Computed values

Formula  System  Functional  Remark  Highest occupied level of the slab (relative to vacuum) [eV]  Lowest unoccupied level of the slab (relative to vacuum) [eV]
amorphous Al₂O₃ film surface with an areal OH density of 7.2/nm²  inhibitor layer of acetylacetone (enol) (bound by Hacac + OH* → C5H7O2* + H2O), 1.11 nm² periodic slab, molecular surface concentration 0.9 nm⁻²  r²SCAN+rVV10  one patch of a glass that a learned potential made; the slab has a lower form  -5.72  -1.92